Computed values

AgNCO [P21/m], sheet, 1 layer by HSE06+D3 -> cleaving energy 0.48 J m⁻²
Ag1 C4 N3 [No. 46], two-dimensional crystal, number of layers: 1 by r2SCAN+D3(BJ) -> cleaving energy 0.30 J m⁻²